First-principles data

1. Co2MnSe4 (C2/m): r²SCAN per-axis rms displacement of Co atoms from equilibrium at 0 K 0.040 Å, per-axis rms displacement of Mn atoms from equilibrium at 0 K 0.049 Å, per-axis rms displacement of Se atoms from equilibrium at 0 K 0.040 Å
2. SrRuF6 (P-1): r²SCAN F rms displacement from equilibrium along a, ⟨u_a²⟩^(1/2), at 298 K 0.121 Å, √⟨u_b²⟩ of F at 298 K 0.120 Å, r.m.s. amplitude of thermal vibration of F along the c-axis at T = 298 K 0.125 Å
3. TiW (Cmmm): r²SCAN highest lattice vibrational frequency 290 cm⁻¹, average phonon frequency ⟨ω⟩ 171 cm⁻¹, T_D derived from the average phonon frequency 328 K, maximum phonon gap 0 cm⁻¹, ZPE 31.8 meV per atom, specific isochoric heat capacity c_v at T = 298 K 0.202 J g⁻¹ K⁻¹
4. perovskite SrHfS3 (Pnma), at 300 K: r²SCAN percentage ratio of third-order to harmonic forces under classical thermal sampling 18, percent 4-phonon contribution to τ⁻¹ of heat-carrying phonons 9, coherence contribution to lattice thermal conductivity in percent 12
5. fergusonite neodymium niobate, at 300 K: r²SCAN frequency at 50% cumulative lattice thermal conductivity 69 cm⁻¹, frequency at 90% cumulative lattice thermal conductivity 296 cm⁻¹
6. potassium beryllium fluoroborate (R32): r²SCAN specific isochoric heat capacity c_v at T = 298 K 0.902 J g⁻¹ K⁻¹
7. Ba2CoTiO6 (C2/m): r2SCAN+U phonon contribution to the Helmholtz free energy (T = 50 K) 57 meV per atom, phonon contribution to the Helmholtz free energy (T = 100 K) 55 meV per atom, phonon contribution to the Helmholtz free energy (T = 200 K) 44 meV per atom, phonon contribution to the Helmholtz free energy (T = 298 K) 24 meV per atom, phonon contribution to the Helmholtz free energy (T = 600 K) -74 meV per atom, phonon contribution to the Helmholtz free energy (T = 1000 K) -261 meV per atom
8. titanium(IV) sulfide (P6_3mc): r2SCAN + SOC (remark: The undoped crystal's own electrons and holes change the coefficient by 10 μV/K or more up to 10¹⁸ per cm³ at 300 K, up to 10²⁰ at 600 K and up to 10²⁰ at 900 K, and the second set's often at heavier doping and lower temperature too. Those values hang on the gap, and on giving electrons and holes the same relaxation time. r2SCAN usually makes a gap too narrow. HSE06 gives these bands a gap of 0.68 eV) S_a (undoped, 300 K) 154 uV/K, S_a (undoped, 600 K) 80 uV/K, S_a (undoped, 900 K) 44 uV/K, thermopower S (undoped, c direction, 300 K) 200 uV/K, thermopower S (undoped, c direction, 600 K) 331 uV/K, thermopower S (undoped, c direction, 900 K) 354 uV/K
9. BaSrPd2In4 (Amm2): r²SCAN a-axis plasma energy 4.0 eV, ω_p (E ∥ b) 3.9 eV, Drude plasma energy ħω_p in the c direction 3.7 eV
10. KCeSe4 (P4/nbm): r2SCAN+rVV10 E_hull 21 meV per atom, cohesive energy 4.04 eV atom⁻¹, ρ_calc 4.91 g cm⁻³
11. Cu2HgSnTe4 (I-42m): r2SCAN+rVV10 average linear coefficient of thermal expansion (CTE) at 1000 K 10.0 ×10⁻⁶ K⁻¹, average linear coefficient of thermal expansion (CTE) at 1300 K 10.1 ×10⁻⁶ K⁻¹
12. Na3B6O10Br (Pnma): r²SCAN (remark: has imaginary modes) most negative vibrational frequency of the lattice -33 cm⁻¹, highest lattice vibrational frequency 1499 cm⁻¹
13. BaTm2Se4 (Pnma), at 300 K: r2SCAN+rVV10 median speed of the phonons responsible for heat conduction along the hardest heat-flow direction 1.4 km s⁻¹, median phonon lifetime (heat-carrying modes, minimum-κ direction) 22 ps
14. CaMnSe2 (R-3m): r²SCAN per-axis rms displacement of Ca atoms from equilibrium at 0 K 0.052 Å, per-axis rms displacement of Mn atoms from equilibrium at 0 K 0.055 Å, per-axis rms displacement of Se atoms from equilibrium at 0 K 0.043 Å
15. TiTaO4 (Cmm2): r2SCAN+U net magnetization 0.00 μ_B/atom
16. double perovskite barium nickel tungstate, at 300 K: r2SCAN+U percentage ratio of third-order to harmonic forces under classical thermal sampling 16, percent 4-phonon contribution to τ⁻¹ of heat-carrying phonons 6, coherence contribution to lattice thermal conductivity in percent 5